Simulation summary

Compound; Space group; System; experiment; Method; Computed band gap [eV]
thallium magnesium osmium oxide (TlMg2OsO6); P-1; -; -; HSE06; 1.54
KV3Te3; P-1; -; -; r2SCAN+rVV10; 0.16
GaV2O4; P2/c; -; -; r2SCAN+U; 0.10
wurtzite MgTe; P63mc; -; band gap = 3.49 eV (β, wurtzite, direct); DD-RSH-CAM with spin-orbit coupling; 3.79
PbSnPo2; R-3m; -; -; HSE06; 0.18
beryllium zirconium telluride (BeZrTe); Cmcm; -; -; r²SCAN; 0.00
Mg2Fe2Se5; P21/m; -; -; r2SCAN+rVV10; 0.00
La3O4F; R-3m; -; -; r²SCAN; 4.14
Bi2IrSe5; P-1; -; -; r2SCAN+rVV10; 0.66
thallium platinum aluminum selenide (TlPtAlSe4); P-1; no spin; -; r2SCAN+rVV10; 0.00
RbInGeCl6; P-1; -; -; r²SCAN; 3.50
Ba3CaGeN4; Pnna; -; -; r²SCAN; 1.38